Calculated properties

We ran HSE06 (partly with r2SCAN force constants) + T-matrix and Boltzmann transport on Te on P's site in zinc-blende InP in F-43m (charge +1, no free-carrier scattering, 1e20 defects/cm³) (remark: the same calculation in r2SCAN missed its lab check on dopants that give free carriers; the defect's scattering is probably a little low) and found that its mean phonon-defect scattering rate τ⁻¹ at 0.5 THz from the force-constant perturbation V_K alone is 0.0088 ns⁻¹, its mean phonon-defect scattering rate τ⁻¹ at 1 THz from the force-constant perturbation V_K alone is 0.29 ns⁻¹, its mean phonon-defect scattering rate τ⁻¹ at 1.5 THz from the force-constant perturbation V_K alone is 7.5 ns⁻¹, its mean phonon-defect scattering rate τ⁻¹ at 2 THz from the force-constant perturbation V_K alone is 33 ns⁻¹ and its mean phonon-defect scattering rate τ⁻¹ at 3 THz from the force-constant perturbation V_K alone is 11 ns⁻¹.

When MoH2Cp adsorbed on Mo(110) is calculated with r2SCAN+rVV10//rev-vdW-DF2 (remark: the same calculation in rev-vdW-DF2 missed its lab check), the formation energy relative to Mo(s), CH4(g) and H2(g) is 3.73 eV.

When reacted acetic acid (inserted into a surface Si-Si bond) on silicon (100) surface (2×1) whose dimers each carry one hydrogen atom and one OH group, with all the groups on the same side of the row (coverage 0.85 per nm²) is calculated with r2SCAN on r2SCAN+rVV10 geometries (remark: other products may be lower), the ΔE_vac relative to the adsorbate-free surface is -0.32 eV.

When SiClI(ads) on IrSi(011) (b < a < c setting) with outermost Si layer is calculated with RPBE//rev-vdW-DF2 (remark: the same calculation in rev-vdW-DF2 missed its lab check), the formation energy referenced to gas-phase HCl, SiH4, HI and H2 is -2.43 eV.

When a Ti_Zr center in monoclinic zirconia in P2_1/c (charge +2, spin 1, about C1 symmetry, nucleus: O with 1 Ti at 1.89 Å and 2 Zr at 2.21 to 2.41 Å, 2.54 Å from the atom with the most spin) is calculated with PBEsol on HSE06 geometries (remark: a lower, rearranged state exists), the ¹⁷O A_iso is -16.7 MHz, the ¹⁷O axial hyperfine parameter b with A∥ = a + 2b is -11.2 MHz, the electric quadrupole interaction constant eQV_zz/h of O-17 is -2.39 MHz and the spin density integrated over the atom's Voronoi cell is 0.353 electrons.

We ran r2SCAN+rVV10 on monolayer HfSe2 on monolayer GaSe (parallel, AbbA CaB stacking) (sites lettered from the bottom, anions in capitals, strained to a common lattice) (remark: not checked against measurements) and found that its valence band edge vs. the vacuum level above the top surface (at 0.18 of the way along Γ→K) is -5.898 eV, its VBM weight on layer 1 from the bottom is 84 %, its VBM weight on layer 2 from the bottom is 16 %, its conduction band edge at M with respect to the vacuum level above the slab is -4.979 eV, its wavefunction weight on layer 1 from the bottom at the conduction band edge E_c is 1 % and its wavefunction weight on layer 2 from the bottom at the conduction band edge E_c is 99 %.

When the O atom (of those within 4 Å) whose 1s level changes most at an O vacancy (charge +2) in amorphous In-Ga-Zn oxide (In:Ga:Zn = 1:1:2) is calculated with r²SCAN (remark: such values missed their lab check; a learned potential made the glass; some sites aren't minima in HSE06; most sites include a lasting rearrangement of the glass), the mean magnitude of the ¹⁷O quadrupolar coupling constant C_Q over 19 sites is 3.25 MHz, the smallest absolute ¹⁷O NQCC (C_Q) of 19 oxygen sites is 1.57 MHz, the ¹⁷O NMR quadrupolar coupling magnitude abs(C_Q), highest of 19 sites is 6.44 MHz, the variability (1 SD) in the magnitude of the ¹⁷O QCC (C_Q) across 19 sites is 1.32 MHz, the unsigned ¹⁷O QCC (C_Q), avg. of the 3 O(1 Ga, 3 Zn) sites is 2.47 MHz and the size of the quadrupole coupling C_Q of ¹⁷O (mean over the 5 sites where it's bonded to 1 In, 1 Ga and 2 Zn) is 2.82 MHz.

When the gas-phase dissociative electron attachment e⁻ + ZnMe(SMe) → ZnMe + SMe⁻ is calculated with B2GP-PLYP-D3(BJ)//ωB97X-D3(BJ) (remark: not checked against measurements), the thermochemical reaction threshold ΔE(0 K) is 1.63 eV.